First-principles data

| Compound | Symmetry | Case | Method | Remark | Result |
|---|---|---|---|---|---|
| freestanding ZrO2 membrane with (111) faces and 5 cation layers, derived from the polar oIII polymorph (Pca2_1) | - | polar axis along c, under -3% biaxial strain, 1 OH⁻ adsorbed on the positive surface and 1 H⁺ on the negative surface per 43 Å² cell | r2SCAN on r2SCAN+rVV10 geometries | not checked against measurements | E_surf (mean of both faces, relative to the equally strained crystal and free H2O at 0 K) 0.77 J/m2; energy relative to the bulk monoclinic (P21/c) phase without strain and free H2O at 0 K 347.9 meV per cation; E_bulk(parent crystal, same strain) − E_bulk(monoclinic P21/c, unstrained) 140.7 meV per cation |
| amorphous In-Ga-Zn-O (In:Ga:Zn = 5:1:3) | - | In atom (neighbours O at 2.11, 2.20, 2.22, 2.25 and 2.32 Å; H at 1.89 Å; nearest metal In at 3.12 Å; 1.89 Å from the defect) at an O vacancy holding two H (charge +2; as one H on metal and a hydroxyl; the missing O was bonded to 3 In and 1 Zn; nearest metals In at 2.0 Å, In at 2.5 Å, In at 2.6 Å, Zn at 2.6 Å and In at 3.6 Å) | LAK on r2SCAN geometries | such values missed their lab check, which had only other elements; a learned potential made the glass | ¹¹⁵In NQCC (C_Q) -193 MHz; quadrupole asymmetry parameter η 0.50 |
| silicon carbide (SiC) | P6_3mc | Al_C at the (4,1) SF on (0001), 4H, Zhdanov sequence towards the Si face, q = -1 | PBEsol on rescaled r2SCAN geometries (VASP) | not checked against measurements; uncertain by about 0.005 eV from the potential step across the fault | energy change on moving the guest from a bulk cubic site on its lower-energy side of the polar fault to the site nearest the fault plane (negative if bound) -0.052 eV; energy change on moving the guest from a bulk cubic site on its lower-energy side of the polar fault to the lowest-energy site near the fault (negative if bound) -0.145 eV |
| amorphous In-Ga-Zn-O (In:Ga:Zn = 2:1:2) | - | Zn atom (bonded to 5 O; 3.54 Å from the defect) at interstitial H (charge +1; as a hydroxyl; nearest metals Ga at 2.3 Å, Ga at 2.5 Å, Zn at 2.7 Å, Ga at 3.3 Å and In at 3.3 Å) | HSE06 on r2SCAN geometries | such values missed their lab check; a learned potential made the glass; includes a lasting rearrangement of the glass | electric quadrupole interaction constant C_Q(⁶⁷Zn) -25.6 MHz |
| the reaction Ti(N(CH3)2)2(C2H5)Cl* → Ti(N(CH3)2)2(C2H4)Cl* + H* on Al-terminated γ-TiAl(110) | - | - | r2SCAN+rVV10//rev-vdW-DF2 | the same calculation in rev-vdW-DF2 missed its lab check; the slab's lower magnetic state isn't used; further bonds break past the saddle | activation energy (Ea) relative to the adsorbed reactant state 0.63 eV |
| clean TiN(100) surface | - | surface Ti atom (bonded to 5 N and H; 0.1 Å below the adsorbate-free surface's top heavy atom) beside intact adsorbed SiHMe3, adsorbed at an areal density of 0.86/nm² | PBEsol ΔSCF on r2SCAN+rVV10 geometries | its lab check passed, but had no case like this | EB(Ti 2p3/2) − EB(substrate Ti 2p3/2) 0.03 eV |
| 3-hexyne adsorbed on amorphous SiO2 with 2.1 OSiMe3 and 2.1 OH per nm² | - | coverage 0.69 per nm², reacted: C7H13 (with CH3 from the surface, on Si) | HSE06-D3//r2SCAN+rVV10 | not checked against measurements; one small patch, and a learned potential made the glass; the surface is metastable, as it has a lower form; other products may be lower | reactive adsorption energy from the gas (negative if exothermic) -1.66 eV |
| hydroxyl-terminated hexagonal La2O3(0001) with a surface OH density of 10.0 nm⁻² | - | surface O atom (bonded to 2 La, and to Hf of the adsorbate; 0.3 Å below the adsorbate-free surface's top heavy atom) beside the adsorbed product of the step O-H* + Hf(NMe2)4 → O-Hf(NMe2)3* + HNMe2, adsorbed at an areal density of 0.83/nm² | HSE06 ΔSCF on r2SCAN+rVV10 geometries | its lab check passed, but had no case like this; one of several forms of this termination; the surface is metastable, as it has a lower form; the substrate's O line converged slowly; the product may have lower forms; a little less sure, as it converged slowly | EB(O 1s) − EB(substrate O 1s) 0.26 eV |
| ruthenium (Ru) | P6_3/mmc | W_Ru at the unstable stacking fault along the 1/3[1-100] slip path on (0001) | PBEsol on r2SCAN geometries | not checked against measurements; the reference site may not be converged | ΔE_seg (site adjacent to the fault plane, nearest position, negative = segregation favored) -0.110 eV |
| reaction IrOI2(g) + e⁻ → IrI2⁺(g) + O(g) + 2e⁻ | - | - | ωB97M-V//ωB97X-D3(BJ) | not checked against measurements; a ground state's spin is unsure | thermodynamic threshold energy at 0 K 13.27 eV |
| a-Ta2O5 slab with 4.7 surface OH per nm² | - | MoO2Cl2 adsorbed on a full inhibitor layer of bis(dimethylamino)dimethylsilane (bound by SiMe2(NMe2)2 + H* → SiC4H12N* + C2H7N; 3.1 per nm²), in-plane cell area 1.27 nm² | transition-state theory on rev-vdW-DF2//r2SCAN+rVV10 | not checked against measurements; one patch of a glass that a learned potential made; the slab has a lower form; with estimated vibrations | Arrhenius activation energy for molecular desorption (400 °C) 0.70 eV; log10 of the rate constant for non-dissociative desorption in s⁻¹ at 250 °C 11.3; log10 of the rate constant for non-dissociative desorption in s⁻¹ at 400 °C 12.9 |
| In-site-doped InGaZnO4 (R3m, Sb/(Sb + In) = 6.25 at.%, N_Sb = 7.7×10²⁰ cm⁻³) | - | host crystal with unmixed Ga and Zn layers at its undoped r2SCAN lattice constants, regularly spaced neutral dopants, without spin-orbit effects | TASK on r2SCAN geometries | not checked against measurements | calculated host bandgap before doping 2.672 eV; calculated minimum filled-to-empty band gap E_gap of the doped material across the Brillouin-zone sampling points 1.241 eV |
| aqueous conversion of [Ce(C2H3O2)2(H2O)6]⁺ (capped square antiprismatic, doublet, ligand bound by 3 carboxyl O) to [Ce(C2H3O2)2(H2O)6]⁺ (bicapped square antiprismatic, doublet, ligand bound by 4 carboxyl O) | - | ligand, in any protonation state: acetate | ωB97M-V/SMD//B3LYP-D4 with no outer waters | not checked against measurements | Gibbs energy change under standard-state conditions at 25 °C 6.6 kJ mol⁻¹ |
| gas-phase dissociative electron attachment e⁻ + Ru(CO)3(py) → Ru(CO)2(py)⁻ + CO | - | py: pyridine | r2SCAN-D4//ωB97X-D3(BJ) | not checked against measurements | thermodynamic threshold energy at 0 K 0.60 eV |
| H2O adsorbed on Al/Rh-terminated RhAl(110) | - | - | detailed balance with unit sticking on rev-vdW-DF2 | this method missed its lab check on binding energies | log10(k_des/s⁻¹) at 200 °C 10.1; log10(k_des/s⁻¹) at 300 °C 10.9; log10(k_des/s⁻¹) at 400 °C 11.4 |
| gaseous GaMe2(NCO) | - | name: (isocyanato)dimethylgallium | binary-encounter-Bethe (BEB) theory on Hartree-Fock orbitals with an ωB97M-V threshold | not checked against measurements | kiz (Maxwellian, Te = 2 eV) 1.9e-16 m³/s; kiz (Maxwellian, Te = 3 eV) 1.8e-15 m³/s; kiz (Maxwellian, Te = 5 eV) 1.3e-14 m³/s; kiz (Maxwellian, Te = 10 eV) 7.5e-14 m³/s |
| bare Cu(111) | - | reaction Hf(NEtMe)4 → C12H31HfN4* + H* (by C-H scission; Hf(NEtMe)4 = tetrakis(ethylmethylamido)hafnium) at a full inhibitor layer of acetic acid (bound by AcOH → C2H3O2* + ½ H2; 6.7 per nm²), less one molecule per cell,, 1.48 nm² cell, gas at 10 Pa | transition-state theory on optB88-vdW//r2SCAN+rVV10 | not checked against measurements; an unconfirmed saddle; the inhibitors move aside, over an unknown barrier; with estimated vibrations | Arrhenius activation energy at 250 °C, relative to the adsorbed state 1.34 eV; log10 k_fwd (k_fwd in s⁻¹, adsorbed reactant) at 250 °C -0.5; log10 of the reaction probability per impingement at T = 250 °C -12.6 |
| gaseous Rh(O2CH)⁺ | - | doublet, cation of: (formato)rhodium | r2SCAN-D4//ωB97X-D3(BJ) | - | quartet-state electronic energy with respect to the doublet state 0.19 eV |
| pre-fluorinated monoclinic HfO2(-111) (rearranged, F-bearing) that has lost 4.6 O/nm² and gained 2 F in place of each lost atom | - | removal of one surface atom as HfF4(g), 1.31 nm² slab cell | RPBE//r2SCAN+rVV10 | not checked against measurements; a rebuilt layer, which a real surface needn't reach; an upper bound | minimum removal energy over the sites sampled, any ligands coming from the surface 0.99 eV |
| gaseous NbBr3 | - | name: niobium tribromide | B2GP-PLYP-D3(BJ)//ωB97X-D3(BJ) | not checked against measurements | vertical ionization energy 7.73 eV; adiabatic ionization potential 7.59 eV; EA_v 1.94 eV; adiabatic electron affinity Eea 2.20 eV; anion vertical electron detachment energy (VEDE) 2.45 eV |
| zincblende boron phosphide | F-43m | substitutional Sn impurity at the B site, net charge +1 per defect, number density 1 x 10^20/cm^3, scattering by free charge carriers excluded | r2SCAN + T-matrix and Boltzmann transport | this method missed its lab check on dopants that give free carriers | lattice thermal conductivity (T = 300 K, boundary mean free path Λb = 20 nm) 26.3 W m⁻¹ K⁻¹; lattice thermal conductivity (T = 300 K, boundary mean free path Λb = 100 nm) 56.3 W m⁻¹ K⁻¹; lattice thermal conductivity (T = 300 K, boundary mean free path Λb = 1000 nm) 87.4 W m⁻¹ K⁻¹ |
| anatase TiO2 supercell of 12 formula units with 4 Mg and 8 Ta substituting for Ti | - | minimum-energy configuration among those examined, no residual stress, sp. gr. P-1 | HSE06 on r2SCAN+rVV10 geometries | not checked against measurements | calculated energy gap 4.92 eV |
| single O vacancy in the near-interface region of an amorphous SiO2/(-201)-oriented β-Ga2O3 structure | - | 1.4 Å into the amorphous SiO2 from interface 1, at a site bonded to 2 Si, Fermi level at the VBM of β-Ga2O3, against O2 molecules | HISS | one site in one model; not checked against measurements | ΔHf (q = +1) 2.94 eV; ΔHf (q = 0) 6.16 eV |
| alpha-alumina | R-3c | substitutional Cu impurity at the Al site, q = -2, Cu relaxed off-site, no electron–phonon scattering, defect density 1e20 cm⁻³, isotropic average | HSE06 (partly with r2SCAN force constants) + T-matrix and Boltzmann transport | the same calculation in r2SCAN missed its lab check on dopants that give free carriers; the defect's scattering is probably a little low; may not be converged in the phonon mesh | relative lowering of the 300 K lattice thermal conductivity 27 %; defect-induced thermal resistivity at 300 K 9.9 m K/kW |
| diffusion of the Mo vacancy along the coincidence interface of tetragonal MoSi2(110) with Ru(0001) | - | 7:19 coincidence cell, rotation angle 4.2°, Ru strained by 1.6% and 1.3% | DFT (r2SCAN) | this method missed its lab check; an idealized interface | activation energy for migration along [-111] 3.58 eV; activation energy for in-plane migration normal to [-111] 3.58 eV; lowest-direction migration energy relative to bulk -2.32 eV; migration barrier in the easiest direction minus the bulk's, plus the segregation energy -4.06 eV |
| bare Mo(110) | - | reaction Hf(OiPr)4 → Hf(OiPr)3* + OiPr* (Hf(OiPr)4 = tetraisopropoxohafnium), 1.54 nm² cell, gas at 10 Pa | transition-state theory on rev-vdW-DF2//r2SCAN+rVV10 | this method missed its lab check on sticking probabilities | log10 k_fwd (k_fwd in s⁻¹, adsorbed reactant) at 250 °C 9.0 |
| titanium (Ti) | P6_3/mmc | O interstitial, H2O and H2 partial pressures of 1 bar each, compound formation neglected | DFT (r2SCAN) | this method missed its lab check on heats of solution; beyond the dilute limit, so only a formal value | log10 of the equilibrium concentration of dissolved O in atoms per host atom at 100 °C 48.5; log10 of the equilibrium concentration of dissolved O in atoms per host atom at 400 °C 25.9; log10 of the equilibrium concentration of dissolved O in atoms per host atom at 800 °C 15.6 |
| hexagonal yttrium disilicide | - | r2SCAN-relaxed structure | DFT-PBEsol | the lattice has imaginary phonons at 295 K in one or more functionals | Sharvin conductance per unit area through the (0001) plane 0.696 ×10¹⁵ S/m²; Sharvin conductance per unit area through the (10-10) plane 1.03 ×10¹⁵ S/m²; Sharvin conductance per unit area through the (11-20) plane 1.05 ×10¹⁵ S/m²; Sharvin conductance per unit area through the (10-11) plane 0.916 ×10¹⁵ S/m² |
| monoclinic gallium oxide | - | substitutional Gd impurity at the Ga site, 4i Wyckoff site, 6 O neighbours, mean distance 2.00 Å | DFT (r2SCAN) | this charge state isn't settled | nearest-neighbour Gd–O distance, charge state +1 2.16 Å; Gd off-site displacement, q = +1 0.28 Å |
| gas-phase oxidative addition MoCp2 + NH3 → MoH(NH2)Cp2 | - | - | PBE0-D3(BJ)//ωB97X-D3(BJ) | the same calculation in ωB97M-V missed its lab check on activation energies | ΔH‡ (298 K, singlet path, vs. separated reactants) 62.5 kJ mol⁻¹ |
| the aqueous cleavage of the Ge-Si bond of Ge(SiH3)(OH)2-SiH3 (a cluster model of SiGe) by water (helped by HF) | - | 3 further explicit waters, etchant at 1 mol/L, direct path with no adduct | LC-ωPBE-D3(BJ)/SMD//B3LYP-D4 | this method missed its lab check | ΔGRC relative to isolated reactants (T = 25 °C) 21.1 kJ mol⁻¹; ΔG(separated reactants → TS, 25 °C) for concerted Ge–O formation, Ge–Si cleavage and H transfer 172.7 kJ mol⁻¹; ΔG(separated reactants → product complex) at 25 °C -0.5 kJ mol⁻¹ |
| the aqueous conversion of [CrOF4(H2O)] (distorted octahedral, singlet) to [CrOF4] (square pyramidal, singlet) | - | balanced by liquid water | r2SCAN-D4/SMD//B3LYP-D4 with no outer waters | not checked against measurements | Gibbs energy change under standard-state conditions at 25 °C 10.6 kJ mol⁻¹ |